- Si substituting for C near the interface of nitrided SiO₂ with 4H-SiC(112̄0), in 4H-SiC, 2.1 Å from interface 2, site coordinated by 4 Si: r2SCAN (remark: one site in one model; the same calculation in HSE06 missed its lab check) defect level (+1/0) above E_V of 4H-SiC 0.00 eV